[HSE06 ΔSCF on r2SCAN+rVV10 geometries] Si(100)-(2×1):Br with Br–Si–Si–Br dimers (remark: its lab check passed, but had no case like this): Si 2p3/2 binding energy (interior line, about 6 Å deep, referenced to the vacuum level, calibrated to one measured line) = 104.81 eV
[PBEsol ΔSCF on r2SCAN+rVV10 geometries] α-cristobalite SiO2(101) with 4.9 single silanols per nm², Si atom (in C6H16NSi; bonded to N and 2 C, and to O of the surface) of the adsorbed product of the step O-H* + SiMe3(NEt2) → O-SiMe2(NEt2)* + CH4, coverage 0.61 per nm² (remark: its lab check passed, but had no case like this; the product may have lower forms): Si 2p3/2 BE (vs. E_vac of the adsorbate-free surface, one-point calibration to experiment) = 106.84 eV, Si 2p3/2 binding energy shift relative to the substrate peak = -1.56 eV